Calculated properties

[revPBE] skutterudite Ru4CeSb12: calculated smallest valence-to-conduction band separation at the same k-point = 0.11 eV; vs expt.: optical gap = 0.05 eV (charge hybridization gap, metallic conduction, low temperature, optical conductivity)
[vdW-DF-cx] tetragonal BiOCl: calculated smallest valence-to-conduction band separation at the same k-point = 2.93 eV; vs expt.: smallest direct gap = 3.5 eV (298 K, optical absorption)
[r²SCANh] PrLuSe3 (space group Cmcm) (remark: 4f levels left out): calculated smallest valence-to-conduction band separation at the same k-point = 1.72 eV
[r²SCAN0] 1T-TiS2 (space group P-3m1): calculated smallest valence-to-conduction band separation at the same k-point = 1.97 eV